Calculated properties

Hf2SnS5Se (Cm) by LDA (remark: doubtful: it includes the strain energy of another functional's geometry) => ΔH<sub>mix</sub> relative to Hf<sub>3</sub>S<sub>5</sub>Se (Cm) and Sn<sub>3</sub>S<sub>5</sub>Se (Cm) 24.60 meV/atom